PdNi2AgO4 (C2/m), double counting: following, bands: r2scan, kelvin: 600; r2SCAN+DMFT at 600 K; relative change in resistivity for a tenfold reduction in the assumed scattering rate 29 %; paramagnetic-state electron thermal conductivity at 600 K from dynamical mean-field theory 10.8 W m-1 K-1
La4Ni3O10 (I4/mmm); r2SCAN+DMFT at 600 K; relative change in resistivity for a tenfold reduction in the assumed scattering rate 19 %; paramagnetic-state electron thermal conductivity at 600 K from dynamical mean-field theory 2.7 W m-1 K-1; DMFT-calculated S²/ρ in the PM phase at 600 K 0.7 μW/(cm K²)
Pd2CoLi (P-6m2), double counting: fixed, bands: r2scan, kelvin: 600; r2SCAN+DMFT at 600 K with a fixed double counting; relative change in resistivity for a tenfold reduction in the assumed scattering rate 24 %; DMFT-calculated S²/ρ in the PM phase at 600 K 6.8 μW/(cm K²); paramagnetic-state electron thermal conductivity at 600 K from dynamical mean-field theory 22.6 W m-1 K-1
CuNi6O12 (I-4m2), double counting: following, bands: r2scan, kelvin: 600; r2SCAN+DMFT at 600 K; relative change in resistivity for a tenfold reduction in the assumed scattering rate 30 %; paramagnetic-state electron thermal conductivity at 600 K from dynamical mean-field theory 2.3 W m-1 K-1
Fe4Mn3V2Si3 (P-3m1), double counting: fixed, bands: r2scan, kelvin: 600; r2SCAN+DMFT at 600 K with a fixed double counting; relative change in resistivity for a tenfold reduction in the assumed scattering rate 9 %; DMFT-calculated S²/ρ in the PM phase at 600 K 1.8 μW/(cm K²); paramagnetic-state electron thermal conductivity at 600 K from dynamical mean-field theory 2.1 W m-1 K-1
FeErC (P42/mmc); r2SCAN+DMFT at 600 K with a fixed double counting; relative change in resistivity for a tenfold reduction in the assumed scattering rate 35 %; paramagnetic-state electron thermal conductivity at 600 K from dynamical mean-field theory 11.7 W m-1 K-1
Ni15O16 (P-1), double counting: following, bands: r2scan, kelvin: 600; r2SCAN+DMFT at 600 K; relative change in resistivity for a tenfold reduction in the assumed scattering rate 6 %; DMFT-calculated S²/ρ in the PM phase at 600 K 11.4 μW/(cm K²); paramagnetic-state electron thermal conductivity at 600 K from dynamical mean-field theory 2.0 W m-1 K-1
L11 PtCo, double counting: fixed, bands: r2scan, kelvin: 600; r2SCAN+DMFT at 600 K with a fixed double counting; relative change in resistivity for a tenfold reduction in the assumed scattering rate 35 %; paramagnetic-state electron thermal conductivity at 600 K from dynamical mean-field theory 49.3 W m-1 K-1
Co2P (Pnma); r2SCAN+DMFT at 600 K with a fixed double counting; relative change in resistivity for a tenfold reduction in the assumed scattering rate 66 %
Heusler SnTiCo2 (Fm-3m), double counting: fixed, bands: r2scan, kelvin: 600; r2SCAN+DMFT at 600 K with a fixed double counting; relative change in resistivity for a tenfold reduction in the assumed scattering rate 33 %
In10CdCo5 (P2/m); r2SCAN+DMFT at 600 K with a fixed double counting; relative change in resistivity for a tenfold reduction in the assumed scattering rate 50 %
Nb3MnBa4O12 (Im-3m), double counting: following, bands: r2scan, kelvin: 600; r2SCAN+DMFT at 600 K; relative change in resistivity for a tenfold reduction in the assumed scattering rate 44 %; DMFT-calculated S²/ρ in the PM phase at 600 K 0.3 μW/(cm K²); paramagnetic-state electron thermal conductivity at 600 K from dynamical mean-field theory 1.9 W m-1 K-1
Al3Ni2Mn (P-3m1), j: 0.93, double counting: fixed, bands: r2scan, kelvin: 600; r2SCAN+DMFT at 600 K with J = 0.93 eV and a fixed double counting; relative change in resistivity for a tenfold reduction in the assumed scattering rate 5 %; DMFT-calculated S²/ρ in the PM phase at 600 K 0.9 μW/(cm K²); paramagnetic-state electron thermal conductivity at 600 K from dynamical mean-field theory 10.1 W m-1 K-1
Fe9Sc2Ho (R-3m); r2SCAN+DMFT at 600 K with a fixed double counting; relative change in resistivity for a tenfold reduction in the assumed scattering rate 7 %; paramagnetic-state electron thermal conductivity at 600 K from dynamical mean-field theory 13.3 W m-1 K-1
Fe5Ga (Cmmm); r2SCAN+DMFT at 600 K with a fixed double counting; relative change in resistivity for a tenfold reduction in the assumed scattering rate 7 %; DMFT-calculated S²/ρ in the PM phase at 600 K 0.3 μW/(cm K²); paramagnetic-state electron thermal conductivity at 600 K from dynamical mean-field theory 12.6 W m-1 K-1
Fe4MnNb3Sb4 (P-43m), double counting: fixed, bands: r2scan, kelvin: 600; r2SCAN+DMFT at 600 K with a fixed double counting; relative change in resistivity for a tenfold reduction in the assumed scattering rate 27 %; paramagnetic-state electron thermal conductivity at 600 K from dynamical mean-field theory 2.1 W m-1 K-1
6H-barium ruthenate (P63/mmc); r2SCAN+DMFT at 600 K; relative change in resistivity for a tenfold reduction in the assumed scattering rate 20 %; paramagnetic-state electron thermal conductivity at 600 K from dynamical mean-field theory 4.2 W m-1 K-1; DMFT-calculated S²/ρ in the PM phase at 600 K 1.8 μW/(cm K²)
Fe2Mn5H13 (R3), u: 5.0, double counting: fixed, bands: r2scan, kelvin: 600; r2SCAN+DMFT at 600 K with U = 5 eV and a fixed double counting; relative change in resistivity for a tenfold reduction in the assumed scattering rate 0.00 %; DMFT-calculated S²/ρ in the PM phase at 600 K 13.1 μW/(cm K²); paramagnetic-state electron thermal conductivity at 600 K from dynamical mean-field theory 1.3 W m-1 K-1
triiron nitride (C2221), double counting: fixed, bands: r2scan, kelvin: 600; r2SCAN+DMFT at 600 K with a fixed double counting; relative change in resistivity for a tenfold reduction in the assumed scattering rate 5 %; paramagnetic-state electron thermal conductivity at 600 K from dynamical mean-field theory 12.8 W m-1 K-1
Ni7LiO8 (Fm-3m); r2SCAN+DMFT at 600 K; relative change in resistivity for a tenfold reduction in the assumed scattering rate 8 %; paramagnetic-state electron thermal conductivity at 600 K from dynamical mean-field theory 2.5 W m-1 K-1
Mn3Li3Ge2 (P-4m2), double counting: fixed, bands: r2scan, kelvin: 600; r2SCAN+DMFT at 600 K with a fixed double counting; relative change in resistivity for a tenfold reduction in the assumed scattering rate 1 %; DMFT-calculated S²/ρ in the PM phase at 600 K 1.1 μW/(cm K²); paramagnetic-state electron thermal conductivity at 600 K from dynamical mean-field theory 3.9 W m-1 K-1
CuCo (P-3m1), double counting: fixed, bands: r2scan, kelvin: 600; r2SCAN+DMFT at 600 K with a fixed double counting; relative change in resistivity for a tenfold reduction in the assumed scattering rate 49 %
Pt2Co (I4/mmm), double counting: fixed, bands: r2scan, kelvin: 600; r2SCAN+DMFT at 600 K with a fixed double counting; relative change in resistivity for a tenfold reduction in the assumed scattering rate 34 %; paramagnetic-state electron thermal conductivity at 600 K from dynamical mean-field theory 46.2 W m-1 K-1
Fe2Mn2AsS (Cmcm), double counting: fixed, bands: r2scan, kelvin: 600; r2SCAN+DMFT at 600 K with a fixed double counting; relative change in resistivity for a tenfold reduction in the assumed scattering rate 1 %; DMFT-calculated S²/ρ in the PM phase at 600 K 0.8 μW/(cm K²); paramagnetic-state electron thermal conductivity at 600 K from dynamical mean-field theory 5.9 W m-1 K-1
Co20CrTa2B6 (Fm-3m), double counting: fixed, bands: r2scan, kelvin: 600; r2SCAN+DMFT at 600 K with a fixed double counting; relative change in resistivity for a tenfold reduction in the assumed scattering rate 43 %; paramagnetic-state electron thermal conductivity at 600 K from dynamical mean-field theory 14.8 W m-1 K-1
AgPd2Co (P-6m2), double counting: fixed, bands: r2scan, kelvin: 600; r2SCAN+DMFT at 600 K with a fixed double counting; relative change in resistivity for a tenfold reduction in the assumed scattering rate 23 %; DMFT-calculated S²/ρ in the PM phase at 600 K 8.3 μW/(cm K²); paramagnetic-state electron thermal conductivity at 600 K from dynamical mean-field theory 25.2 W m-1 K-1
Cu3Ni2Fe3 (P4/mmm), double counting: fixed, bands: r2scan, kelvin: 600; r2SCAN+DMFT at 600 K with a fixed double counting; relative change in resistivity for a tenfold reduction in the assumed scattering rate 13 %; DMFT-calculated S²/ρ in the PM phase at 600 K 0.2 μW/(cm K²); electron thermal conductivity at 600 K from dynamical mean-field theory 17.3 W m-1 K-1
GaCo (R-3); r2SCAN+DMFT at 600 K with a fixed double counting; relative change in resistivity for a tenfold reduction in the assumed scattering rate 33 %; paramagnetic-state electron thermal conductivity at 600 K from dynamical mean-field theory 13.2 W m-1 K-1
Pd2V (Immm), double counting: fixed, bands: r2scan, kelvin: 600; r2SCAN+DMFT at 600 K with a fixed double counting; relative change in resistivity for a tenfold reduction in the assumed scattering rate 77 %
Mn3As (Cmcm), double counting: fixed, bands: r2scan, kelvin: 600; r2SCAN+DMFT at 600 K with a fixed double counting; relative change in resistivity for a tenfold reduction in the assumed scattering rate 0.00 %; DMFT-calculated S²/ρ in the PM phase at 600 K 0.3 μW/(cm K²); paramagnetic-state electron thermal conductivity at 600 K from dynamical mean-field theory 6.1 W m-1 K-1
L21 TiFe2Sb, double counting: fixed, bands: r2scan, kelvin: 600; r2SCAN+DMFT at 600 K with a fixed double counting; relative change in resistivity for a tenfold reduction in the assumed scattering rate 4 %; paramagnetic-state electron thermal conductivity at 600 K from dynamical mean-field theory 2.7 W m-1 K-1
Pd3V (P63/mmc), double counting: fixed, bands: r2scan, kelvin: 600; r2SCAN+DMFT at 600 K with a fixed double counting; relative change in resistivity for a tenfold reduction in the assumed scattering rate 29 %; paramagnetic-state electron thermal conductivity at 600 K from dynamical mean-field theory 13.3 W m-1 K-1